r2SCAN on r2SCAN+rVV10 geometries gives a Ti atom (bonded to 4 Cl, and to 2 N of the surface) of intact adsorbed TiCl4 on bare GaN(10-10) (coverage 1.01 per nm²) (remark: partly dissociated, with a bond stretched by over 18%) a Bader charge of Ti (ground state) of 1.99 e.

r2SCAN on r2SCAN+rVV10 geometries predicts that a surface Ti atom (bonded to 5 O, and to N of the adsorbate; 0.8 Å below the adsorbate-free surface's top heavy atom) beside intact adsorbed aniline on pristine anatase TiO₂(101) (adsorbed at a surface density of 0.86 × 10¹⁴ per cm²) (remark: less sure, as electrons probably drifted into a level that the hole pulls down) has a Bader charge of Ti (with the core hole, counting its charge) of 2.06 e.

r2SCAN on r2SCAN+rVV10 geometries predicts that a surface Ti atom (bonded to 5 N, and to F of the adsorbate; 0.2 Å above the adsorbate-free surface's top heavy atom) beside the adsorbed product of the step WF6 → WF5* + F* on clean TiN(100) (adsorbed at a surface density of 0.86 × 10¹⁴ per cm²) (remark: the program warned about the relaxation's electronic state; the product may have lower forms) has a Bader charge of Ti (ground state) of 2.05 e, a Bader charge of Ti (with the core hole, counting its charge) of 1.64 e, a local spin moment of Ti (ground state) of 0.01 μB and a local spin moment of Ti (with the core hole) of -1.73 μB.

r²SCAN gives Si-site Ti in trimolybdenum silicide (Pm3̄n, no. 223) a Bader charge of Ti of 1.22 e, a magnetic moment of Ti of 0 μB, a relaxation volume of 5.2 Å³ and a shortest Ti-Mo distance of 2.77 Å.